Simulation summary

compound; space group; method; result
GaMg4La5; No. 123; DFT-r2SCAN; "mean La Bader volume 31.0 Å3; mean Mg Bader volume 29.7 Å3; mean Ga Bader volume 32.1 Å3"
PuP2IO8; C2/m; DFT-r2SCAN; "energy above the convex hull 65 meV atom⁻¹; atomization energy per atom 5.07 eV per atom; D_calc 4.05 g/cm³; ΔEf with SOC -2.258 eV per atom"